hybrid DFT (HSE06) run on La₂LuO₆Y (P2₁/c), substitutional Mg on the Lu site (MgLu), 1 of 4 replaced (remark: doubtful: the k-mesh, or the interpolation on it, may be too coarse) finished: calculated widest band gap in the vicinity of the Fermi level = 6.052 eV, calculated ε(lowest unoccupied) − ε(highest occupied) = 0.133 eV
AM05 run on Cl₆Cs₂FeNa (I4/mmm), substitutional Se on the Cl site (SeCl), 1 of 18 replaced finished: net spin magnetic moment per cell = 14 Bohr magnetons, maximum local spin moment = 3.913 Bohr magnetons
hybrid DFT (HSE06) run on Cu₃S₈Ta₂Tl₃ (P1) finished: lattice parameter a = 5.609 Å, unit-cell edge length b = 7.652 Å, lattice parameter c = 10.57 Å
DFT-PBEsol run on β-MoB2 (R-3m), Ni substituting for Mo, 1 in 8 finished: energy of substitution = 2.22 eV